Q: What does r2SCAN give for WNiB in Pnma?
A: The volume is 10.2 Å³/atom.

Task: estimate the r2SCAN result for ScH2I in P21/c.
Answer: volume 19.1 Å³/atom

Q: What does HSE06+D3 give for Mg3CdTe3S in R3m?
A: The volume is 29.5 Å³/atom.

Q: What does r2SCAN give for Pd16AlBi7 in P4/mmm?
A: The volume is 18.1 Å³/atom.

Q: What does r2SCAN give for Li2TiBr2Cl4 in P42/mnm?
A: The volume is 23.2 Å³/atom.

Q: What does HSE06 give for Cs2WNIBr4 in I4mm?
A: The volume is 38.9 Å³/atom.

Task: estimate the r2SCAN+rVV10 result for CsSiF5 in P212121.
Answer: volume 15.6 Å³/atom

Task: estimate the r2SCAN result for KPd4Se2Br4 in P-42m.
Answer: volume 26.8 Å³/atom